crystal; symmetry; system; method; remark; result
Ti5Si3; P63/mcm; randomly placed Si vacancies, 6.2 per 100 lattice sites, or 17% of the Si sites, begun with parallel moments; DFT-PBEsol; relaxed without spin; "density 4.38 g/cm³; volume change from the perfect crystal with as many sites (uncertain by 0.5 points or more) -2.7 %"
bond cleavage in HCOOH* to yield COOH* and H* on Mo(110) with an acetylacetonate adlayer of 2.3 ligands nm⁻²; -; 1.75 nm² cell, acac: acetylacetonate; r2SCAN+rVV10//rev-vdW-DF2; "the same calculation in rev-vdW-DF2 missed its lab check on clean surfaces' barriers; the layer has a lower arrangement that the search missed; the saddle is mainly another motion than the bond's breaking"; "activation barrier from the adsorbed reactant 0.23 eV; reverse activation barrier from the separately adsorbed products 0.96 eV"